Task: estimate the PBEsol result for K2IrO4 (C2/m).
Answer: formation energy -1.20 eV/atom

Task: estimate the r2SCAN result for Au substituting for Cu in rhombohedral Ag3CuF8 (R-3m) (1 in every 4 substituted).
Answer: net spin moment of the cell 0.000 μB and largest spin moment on one atom 1.089 μB